First-principles data

At the DFT (PBEsol) level, WRu8 [I4/mmm] shows a compression modulus of 339 GPa.

At the LAK level, rhombohedral Pb₄N₂HBr [R3̄m] shows a D(E) averaged from about 0.2 eV below to about 0.2 eV above EF of 0.101 states/eV per atom.

At the PET-OMAD-S (machine-learned potential) level, orthorhombic ordered Sn₀.₅Ge₀.₅ [Amm2] shows an enthalpy of formation of 0.11 eV/atom.

At the DFT (PBEsol) level, orthorhombic Ag₂Ba [Cmmm] shows a D(E) averaged from about 0.4 eV below to about 0.4 eV above EF of 0.440 states/eV per atom, a shear modulus (VRH average) of 17.03 GPa, a VRH Young's modulus of 44.54 GPa, a maximum zone-centre vibrational frequency of the computational cell of 138.5 1/cm, a νH of 0.307 and a longitudinal acoustic velocity (polycrystalline average) of 2.974 km s⁻¹.

At the EAM (force field) level, orthorhombic Ni₅Fe₃ [Cmmm] shows a mean atomic volume of 11.2 Å^3/atom.

At the DFT (r2SCAN) level, calcite-type iron(III) borate (-2% [0001] uniaxial strain) shows a net spin moment of 0.00 Bohr magnetons per atom.

At the PET-MAD-S 1.6+D3(BJ) (machine-learned potential) level, cubic NaCs₂SbBr₆ [Fm3̄m] shows a shear modulus (VRH average) of 10.03 GPa, a VRH Young's modulus of 25.46 GPa, a stiffness matrix element C11 of 38.52 GPa, a stiffness matrix element C12 of 8.33 GPa, a stiffness matrix element C44 of 7.59 GPa and a νH of 0.269.

According to DFT (r2SCAN), BaMgPH [P4/nmm] has a stiffness matrix element C13 of 27.53 GPa, a stiffness matrix element C33 of 53.54 GPa, a stiffness matrix element C44 of 28.84 GPa, a νH of 0.222, a longitudinal acoustic velocity (polycrystalline average) of 4.728 km s⁻¹ and a polycrystalline shear wave velocity of 2.826 km s⁻¹.